DFT results

Mo3W3Pt2 in R32, constrained to the Ta3Mo3Pt2 lattice by DFT-PBEsol (remark: doubtful) -> near-Fermi-level density of states (DOS, window half-width ≈ 0.2 eV) 1.038 states/eV per atom
Ga2Al2As3Sb in C2, biaxially strained by -3% in the (001) plane, cell otherwise fixed by PET-OMAD-S+D3(BJ) (machine-learned potential) -> minimum optical phonon frequency ω_min at the Γ point (imaginary modes negative) 52.10 cm^-1